Calculated properties

- Pd occupying a single Si vacancy 0.6 Å below the δ-Ni2Si(100) surface with Ni termination, axes b < a < c: BEEF-vdW on rescaled rev-vdW-DF2 geometries (remark: the same calculation in rev-vdW-DF2 missed its lab check on pure metals) energy of the impurity at this site relative to the same kind of site 3.5 Å deep (negative means more stable here) -0.11 eV
- Al2O3 on InGaZnO4 (both amorphous), O atom (bonded to 1 Ga at 1.91 Å, 1 Sn at 2.03 Å and 1 In at 2.14 Å; bonded to the added Sn; 1.5 Å into the amorphous InGaZnO4 from the interface) at Sn on Ga's site with added F (charge 0; 2.8 Å into the amorphous InGaZnO4 from the interface) in a stack: HSE06 hybrid DFT (remark: one small model of the interface; includes a wider rearrangement of the stack) O IAO charge (ground state) -0.84 e
- Ho-doped tetragonal (P42/nmc) Hf0.5Zr0.5O2 with Ho on 18.8% of cation sites and compensating vacancies on 4.69% of O sites, stress-free, one quasi-random Hf13Zr13Ho6O61 cell: r2SCAN meta-GGA (remark: not checked against measurements; the tetragonal cell is distorted, and is tetragonal only on average; nearer to cubic than to tetragonal) orientationally averaged ε_∞ 4.72
- amorphous Ga-Zn-O with Ga:Zn = 1:1, O atom (bonded to 3 Ga; 2.80 Å from the defect) at an O vacancy holding one H (charge +1; as H on metal; the missing O was bonded to 1 Ga and 3 Zn; nearest metals Ga at 1.9 Å, Zn at 2.1 Å, Zn at 2.7 Å, Ga at 2.8 Å and Zn at 3.1 Å): r2SCAN meta-GGA (remark: not checked against measurements; a learned potential made the glass; without the cell's charged background, about 0.2 eV higher per unit of positive charge; with the core hole its sign may differ) O 1s BE shift (initial state only) vs. mean O BE of the defect-free film 0.73 eV, defect-induced initial-state shift in the O 1s binding energy of the same atom 0.05 eV